DFT results

Within r²SCAN, an O atom (bonded to 2 In and 1 Ga; to 3 In and 1 Ga without the defect; 3.82 Å from the defect) at interstitial H (charge -1; as a hydroxyl; nearest metals Ga at 2.2 Å, Ga at 2.5 Å, Ga at 2.7 Å, Zn at 2.8 Å and In at 3.0 Å) in amorphous InGaZnO4 (remark: such values missed their lab check; a learned potential made the glass; metals trap two of the electrons, and in HSE06 such forms are almost never as stable as charge +1; includes a lasting rearrangement of the glass) is found to have a NQCC C_Q for ¹⁷O of 5.37 MHz and an asymmetry parameter η of the electric field gradient tensor of 0.25.